Simulation summary

* lanthanum orthotantalate (space group Cmc2_1, No. 36): r2SCAN meta-GGA compression modulus 140 GPa
* DyCuW2O8 (space group P-1, No. 2): r2SCAN meta-GGA compression modulus 99 GPa